Simulation summary

scalar-relativistic r2SCAN run on isolated Sr⁰–Cs⁰ atom pair, lowest-energy state found, with respect to the isolated atoms (remark: not checked against measurements) finished: pair interaction energy at an interatomic distance of 2.4 Å = 3.848 eV, pair interaction energy at an interatomic distance of 2.6 Å = 2.360 eV, pair interaction energy at an interatomic distance of 2.8 Å = 1.508 eV, pair interaction energy at an interatomic distance of 3 Å = 0.987 eV, pair interaction energy at an interatomic distance of 3.25 Å = 0.581 eV, pair interaction energy at an interatomic distance of 3.5 Å = 0.341 eV
scalar-relativistic LDA run on isolated F⁰–Ne⁰ atom pair, lowest-energy state found, with respect to the isolated atoms (remark: not checked against measurements) finished: pair interaction energy at an interatomic distance of 2.2 Å = -0.110 eV, pair interaction energy at an interatomic distance of 2.4 Å = -0.081 eV
scalar-relativistic Hartree-Fock run on isolated I⁰–Cs⁰ atom pair, lowest-energy state found, with respect to the isolated atoms (remark: not checked against measurements) finished: pair interaction energy at an interatomic distance of 0.8 Å = 833.9 eV, pair interaction energy at an interatomic distance of 0.9 Å = 542.7 eV, pair interaction energy at an interatomic distance of 1 Å = 359.9 eV, pair interaction energy at an interatomic distance of 1.1 Å = 246.0 eV, pair interaction energy at an interatomic distance of 1.2 Å = 173.1 eV, pair interaction energy at an interatomic distance of 1.3 Å = 124.4 eV
scalar-relativistic PBE0 run on an isolated pair of neutral Fe and Y atoms, lowest electronic state found, relative to the separate atoms (remark: not checked against measurements) finished: pair interaction energy at an interatomic distance of 2 Å = -0.735 eV
scalar-relativistic ωB97M-V run on an isolated pair of neutral Ca and Te atoms, lowest electronic state found, relative to the separate atoms (remark: not checked against measurements) finished: pair interaction energy at an interatomic distance of 0.6 Å = 1037.0 eV, pair interaction energy at an interatomic distance of 0.7 Å = 616.6 eV, pair interaction energy at an interatomic distance of 0.8 Å = 391.7 eV, pair interaction energy at an interatomic distance of 0.9 Å = 260.7 eV, pair interaction energy at an interatomic distance of 1 Å = 178.5 eV, pair interaction energy at an interatomic distance of 1.1 Å = 123.3 eV
scalar-relativistic ωB97M-V run on isolated S⁰–Pb⁰ atom pair, lowest-energy state found, with respect to the isolated atoms (remark: not checked against measurements) finished: pair interaction energy at an interatomic distance of 0.7 Å = 644.8 eV, pair interaction energy at an interatomic distance of 0.8 Å = 391.2 eV, pair interaction energy at an interatomic distance of 0.9 Å = 242.5 eV
scalar-relativistic ωB97M-V run on an isolated pair of neutral Sr and Xe atoms, lowest electronic state found, relative to the separate atoms (remark: not checked against measurements) finished: pair interaction energy at an interatomic distance of 0.8 Å = 625.9 eV, pair interaction energy at an interatomic distance of 0.9 Å = 403.5 eV, pair interaction energy at an interatomic distance of 1 Å = 273.4 eV, pair interaction energy at an interatomic distance of 1.1 Å = 191.5 eV, pair interaction energy at an interatomic distance of 1.2 Å = 136.7 eV, pair interaction energy at an interatomic distance of 1.3 Å = 98.33 eV
scalar-relativistic LDA run on an isolated pair of neutral Kr and Sn atoms, lowest electronic state found, relative to the separate atoms (remark: not checked against measurements) finished: pair interaction energy at an interatomic distance of 2.2 Å = 1.839 eV, pair interaction energy at an interatomic distance of 2.4 Å = 0.599 eV, pair interaction energy at an interatomic distance of 2.6 Å = 0.043 eV, pair interaction energy at an interatomic distance of 2.8 Å = -0.176 eV, pair interaction energy at an interatomic distance of 3 Å = -0.235 eV, pair interaction energy at an interatomic distance of 3.25 Å = -0.215 eV
scalar-relativistic Hartree-Fock run on isolated Na⁰–Fe⁰ atom pair, lowest-energy state found, with respect to the isolated atoms (remark: not checked against measurements) finished: pair interaction energy at an interatomic distance of 0.45 Å = 789.4 eV, pair interaction energy at an interatomic distance of 0.5 Å = 573.4 eV, pair interaction energy at an interatomic distance of 0.6 Å = 328.6 eV, pair interaction energy at an interatomic distance of 0.7 Å = 205.7 eV, pair interaction energy at an interatomic distance of 0.8 Å = 134.8 eV, pair interaction energy at an interatomic distance of 0.9 Å = 88.42 eV
scalar-relativistic ωB97M-V run on isolated Ga⁰–Ir⁰ atom pair, lowest-energy state found, with respect to the isolated atoms (remark: not checked against measurements; lacks spin-orbit coupling, which matters here) finished: pair interaction energy at an interatomic distance of 1.6 Å = 8.509 eV, pair interaction energy at an interatomic distance of 1.8 Å = 0.964 eV, pair interaction energy at an interatomic distance of 2 Å = -1.896 eV, pair interaction energy at an interatomic distance of 2.2 Å = -2.645 eV
scalar-relativistic MP2 run on an isolated pair of neutral Li and Y atoms, lowest electronic state found, relative to the separate atoms (remark: not checked against measurements) finished: pair interaction energy at an interatomic distance of 2 Å = 1.271 eV, pair interaction energy at an interatomic distance of 2.2 Å = 0.682 eV, pair interaction energy at an interatomic distance of 2.4 Å = 0.352 eV
scalar-relativistic MP2 run on isolated F⁰–Hf⁰ atom pair, lowest-energy state found, with respect to the isolated atoms (remark: not checked against measurements) finished: pair interaction energy at an interatomic distance of 0.2 Å = 10146.6 eV, pair interaction energy at an interatomic distance of 0.25 Å = 6204.3 eV, pair interaction energy at an interatomic distance of 0.3 Å = 4014.8 eV, pair interaction energy at an interatomic distance of 0.35 Å = 2665.4 eV, pair interaction energy at an interatomic distance of 0.4 Å = 1826.4 eV, pair interaction energy at an interatomic distance of 0.45 Å = 1292.0 eV
scalar-relativistic ωB97M-V run on isolated C⁰–V⁰ atom pair, lowest-energy state found, with respect to the isolated atoms (remark: not checked against measurements) finished: pair interaction energy at an interatomic distance of 1.4 Å = -2.923 eV
scalar-relativistic LDA run on isolated Ne⁰–Ge⁰ atom pair, lowest-energy state found, with respect to the isolated atoms (remark: not checked against measurements) finished: pair interaction energy at an interatomic distance of 0.15 Å = 10666.6 eV, pair interaction energy at an interatomic distance of 0.2 Å = 6124.5 eV, pair interaction energy at an interatomic distance of 0.25 Å = 3920.0 eV, pair interaction energy at an interatomic distance of 0.3 Å = 2577.2 eV, pair interaction energy at an interatomic distance of 0.35 Å = 1741.5 eV, pair interaction energy at an interatomic distance of 0.4 Å = 1214.1 eV
scalar-relativistic MP2 run on an isolated pair of neutral H and Cs atoms, lowest electronic state found, relative to the separate atoms (remark: not checked against measurements) finished: pair interaction energy at an interatomic distance of 0.25 Å = 736.8 eV, pair interaction energy at an interatomic distance of 0.35 Å = 349.0 eV, pair interaction energy at an interatomic distance of 0.4 Å = 254.0 eV, pair interaction energy at an interatomic distance of 0.45 Å = 190.6 eV, pair interaction energy at an interatomic distance of 0.5 Å = 146.8 eV, pair interaction energy at an interatomic distance of 0.6 Å = 91.14 eV
scalar-relativistic r2SCAN run on isolated P⁰–Rb⁰ atom pair, lowest-energy state found, with respect to the isolated atoms (remark: not checked against measurements) finished: pair interaction energy at an interatomic distance of 0.5 Å = 1129.5 eV, pair interaction energy at an interatomic distance of 0.6 Å = 635.4 eV, pair interaction energy at an interatomic distance of 0.7 Å = 387.6 eV, pair interaction energy at an interatomic distance of 0.8 Å = 254.0 eV, pair interaction energy at an interatomic distance of 0.9 Å = 173.5 eV, pair interaction energy at an interatomic distance of 1 Å = 117.6 eV
scalar-relativistic CCSD(T) run on isolated B⁰–Ne⁰ atom pair, lowest-energy state found, with respect to the isolated atoms (remark: not checked against measurements) finished: pair interaction energy at an interatomic distance of 0.05 Å = 10371.8 eV, pair interaction energy at an interatomic distance of 0.07 Å = 6650.6 eV, pair interaction energy at an interatomic distance of 0.1 Å = 3994.2 eV, pair interaction energy at an interatomic distance of 0.125 Å = 2816.4 eV, pair interaction energy at an interatomic distance of 0.15 Å = 2070.7 eV, pair interaction energy at an interatomic distance of 0.2 Å = 1223.5 eV
scalar-relativistic PBE0 run on an isolated pair of neutral Mo and I atoms, lowest electronic state found, relative to the separate atoms (remark: not checked against measurements) finished: pair interaction energy at an interatomic distance of 0.8 Å = 635.2 eV, pair interaction energy at an interatomic distance of 0.9 Å = 404.6 eV, pair interaction energy at an interatomic distance of 1 Å = 266.6 eV, pair interaction energy at an interatomic distance of 1.1 Å = 178.4 eV, pair interaction energy at an interatomic distance of 1.2 Å = 120.3 eV, pair interaction energy at an interatomic distance of 1.3 Å = 81.64 eV
scalar-relativistic ωB97M-V run on an isolated pair of neutral Sr and Ru atoms, lowest electronic state found, relative to the separate atoms (remark: not checked against measurements) finished: pair interaction energy at an interatomic distance of 1.4 Å = 26.15 eV, pair interaction energy at an interatomic distance of 1.5 Å = 15.25 eV, pair interaction energy at an interatomic distance of 1.6 Å = 8.461 eV, pair interaction energy at an interatomic distance of 1.8 Å = 2.056 eV, pair interaction energy at an interatomic distance of 2 Å = 0.076 eV, pair interaction energy at an interatomic distance of 2.2 Å = -0.569 eV
scalar-relativistic r2SCAN run on isolated In⁰–W⁰ atom pair, lowest-energy state found, with respect to the isolated atoms (remark: not checked against measurements; lacks spin-orbit coupling, which matters here) finished: pair interaction energy at an interatomic distance of 1.8 Å = 9.431 eV, pair interaction energy at an interatomic distance of 2 Å = 3.306 eV, pair interaction energy at an interatomic distance of 2.2 Å = 0.456 eV, pair interaction energy at an interatomic distance of 2.4 Å = -0.880 eV, pair interaction energy at an interatomic distance of 2.6 Å = -1.509 eV
scalar-relativistic PBE0 run on isolated Zr⁰–Rh⁰ atom pair, lowest-energy state found, with respect to the isolated atoms (remark: not checked against measurements) finished: pair interaction energy at an interatomic distance of 0.7 Å = 878.4 eV, pair interaction energy at an interatomic distance of 0.8 Å = 522.3 eV, pair interaction energy at an interatomic distance of 0.9 Å = 306.5 eV, pair interaction energy at an interatomic distance of 1 Å = 180.8 eV, pair interaction energy at an interatomic distance of 1.1 Å = 107.3 eV, pair interaction energy at an interatomic distance of 1.2 Å = 63.27 eV
scalar-relativistic Hartree-Fock run on an isolated pair of neutral Sc and Cr atoms, lowest electronic state found, relative to the separate atoms (remark: not checked against measurements) finished: pair interaction energy at an interatomic distance of 0.5 Å = 972.6 eV, pair interaction energy at an interatomic distance of 0.6 Å = 539.7 eV, pair interaction energy at an interatomic distance of 0.7 Å = 294.4 eV, pair interaction energy at an interatomic distance of 0.8 Å = 173.8 eV, pair interaction energy at an interatomic distance of 0.9 Å = 109.1 eV, pair interaction energy at an interatomic distance of 1 Å = 70.12 eV
scalar-relativistic r2SCAN run on an isolated pair of neutral Al and Kr atoms, lowest electronic state found, relative to the separate atoms (remark: not checked against measurements) finished: pair interaction energy at an interatomic distance of 1.1 Å = 68.99 eV, pair interaction energy at an interatomic distance of 1.2 Å = 48.47 eV, pair interaction energy at an interatomic distance of 1.3 Å = 33.81 eV, pair interaction energy at an interatomic distance of 1.4 Å = 23.47 eV, pair interaction energy at an interatomic distance of 1.5 Å = 16.28 eV, pair interaction energy at an interatomic distance of 1.6 Å = 11.33 eV
scalar-relativistic CCSD(T) run on isolated B⁰–P⁰ atom pair, lowest-energy state found, with respect to the isolated atoms (remark: not checked against measurements) finished: pair interaction energy at an interatomic distance of 0.35 Å = 587.6 eV, pair interaction energy at an interatomic distance of 0.4 Å = 419.2 eV, pair interaction energy at an interatomic distance of 0.45 Å = 304.8 eV, pair interaction energy at an interatomic distance of 0.5 Å = 226.0 eV, pair interaction energy at an interatomic distance of 0.6 Å = 131.9 eV, pair interaction energy at an interatomic distance of 0.7 Å = 82.55 eV